DFT results

Crystal	System	Method	Remark	Harmonic frequency [cm-1]
α-quartz SiO2(10-10) with a vicinal silanol density of 7.6 nm⁻²	band of the O-H stretch of weakly hydrogen-bonded OH bonded to Si (one mode per cell) at the reacting site before the step O-H* + SiMe3(NMe2) → O-SiMe3* + HNMe2, 1.3 nm² cell	rev-vdW-DF2	such values missed their lab check in r2SCAN+rVV10	3468